Computed values

We ran ωB97M-V//ωB97X-D3(BJ) on the gas-phase dissociation VO(OiPr)2⁻ → V(OiPr)2⁻ + O (remark: not checked against measurements) and found that its fragmentation energy at 0 K is 6.71 eV.
We ran harmonic transition-state theory on rev-vdW-DF2 on the dissociation step *O2 → 2 *O on the (110) facet of RhAl terminated by both Al and Rh (remark: this method missed its lab check on barriers; it probably has a faster way to split) and found that its log10 of the forward rate coefficient in s⁻¹ at 200 °C is 12.9, its log10 of the forward rate coefficient in s⁻¹ at 300 °C is 12.9, its log10 of the forward rate coefficient in s⁻¹ at 400 °C is 12.9, its log10 kb (s⁻¹ per site, unit coverages) at 300 °C is -25.9 and its log10 of the reactive sticking probability at 300 °C is 0.0.
We ran ωB97X-D3(BJ) on gaseous Ru(OH)2⁻ (quartet, anion of: dihydroxoruthenium) and found that its Ru partial atomic charge (Hirshfeld) is -0.13 e, its Hirshfeld partial charge of each hydroxide ligand is -0.44 e, its Hirshfeld ρs(Ru) is 2.73 and its Hirshfeld spin density on each hydroxide ligand is 0.13.
We ran r²SCAN molecular dynamics on the recoil ejection of SiF3 from the surface of Si0.5Ge0.5(100)-(2×1), with one H on each dimer atom, then modified (H replaced by F: 6.5 per nm²) (kick along the outward normal to the group SiF3 as a whole, which has 1 Si-Ge bond to the surface and whose Si lies 0.98 Å below the highest atom, 1.22 nm² cell at 0 K, one trajectory after a recoil of 3.594 eV) and found that its max atomic displacement (slab atoms, at the time of SiF3 escape) is 0.82 Å.
We ran r²SCAN+rVV10 on the reaction Si-O + NH3 → Si-NH2 + H-O of one molecule with one Si-O bond in amorphous Si4O5N2 (at one 1.62 Å bond picked as typical, with the attacked Si bonded to 3 O and 1 N, and the leaving O to 2 Si at an angle of 124° to the bond, with the molecule beside it, before it reacts) (remark: a learned potential made the glass) and found that its d(Si–O) between the attacked and leaving atoms is 1.62 Å, its distance of the molecule's nitrogen atom from the attacked silicon atom is 3.17 Å, its separation of the migrating hydrogen from the molecule-derived nitrogen is 1.02 Å and its distance between the leaving O and the transferred H is 2.31 Å.
When cleavage of the CaF–F bond in gas-phase CaF2 is calculated with ωB97M-V//ωB97X-D3(BJ) (remark: not checked against measurements), the bond strength (BDE, 0 K) is 6.04 eV.
We ran ωB97X-D3(BJ) on gaseous RhCp(N2)⁺ (doublet, cation of: (cyclopentadienyl)(dinitrogen)rhodium) and found that its shortest Rh–C bond length (central atom to ligand) is 2.147 Å, its longest Rh–C distance from the central atom to a ligand is 2.227 Å, its center–ligand internuclear distance R(Rh–N) is 2.077 Å and its Cp–Rh–N bond angle is 134 deg.
We ran DD-PBE0 on r²SCAN geometries on an additional zinc atom in the amorphous MgAl2O4 matrix (charge state +1, EF at midgap, averaged over the lowest-energy site of each cell) (remark: not checked against measurements; a learned potential made the glass) and found that its insertion energy relative to an isolated Zn atom is -0.02 eV.
When tetragonal (P42/nmc) HfO2 with Ce on 37.5% of the cation sites (stress-free, one quasi-random Hf20Ce12O64 cell) is calculated with r²SCAN+rVV10 (remark: the tetragonal cell is distorted, and is tetragonal only on average), the cell volume normalized per cation site is 35.91 Å³.
When the reaction (Cp)* → cyclo[CCHCHCHCH]* + H* on Mo(111) is calculated with rev-vdW-DF2 (remark: not checked against measurements), the reaction energy for separately adsorbed reactants and products is -0.03 eV.
We ran r²SCAN+rVV10//rev-vdW-DF2 on CH3C(CH3)NH/TaSi2(10-12) (Si-terminated) (remark: the same calculation in rev-vdW-DF2 missed its lab check on binding energies) and found that its harmonic ΔG_ads at 200 °C, 10 Pa is -0.41 eV, its harmonic ΔG_ads at 300 °C, 10 Pa is -0.12 eV and its harmonic ΔG_ads at 400 °C, 10 Pa is 0.18 eV.
When SnO2 (P42/mnm) heavily doped with Mo to 1.7×10²¹ cm⁻³ (6.25% substitution of Sn) (periodically repeated neutral dopants, lattice constants fixed at the undoped r2SCAN values, no SOC) is calculated with LAK on r²SCAN geometries (remark: not checked against measurements), the ratio of doped to pristine conduction band velocity where EF would lie with one electron per dopant, corrected for the array's zone folding is 0.91, the Bloch spectral weight of the unfolded CB where EF would lie if each dopant donated one electron is 83 %, the Mo-derived fraction of the conduction band (CB) at the nominal Fermi level for one electron per impurity is 5.8 % and the projected weight of the undoped conduction band on the atom to be replaced, at the level one electron per dopant would reach is 3.4 %.